Computed values

crystal  theory  remark  result
Ni(111) under 1.5% of biaxial compression  RPBE  -  surface d-band centre of Ni, referenced to the Fermi energy -1.44 eV
Ru(0001) with 25% of its top-layer atoms replaced by Ni  r2SCAN+rVV10  the added element's arrangement is assumed  surface d-band centre of Ni, referenced to the Fermi energy -1.58 eV; surface d-band centre of Ru, referenced to the Fermi energy -1.55 eV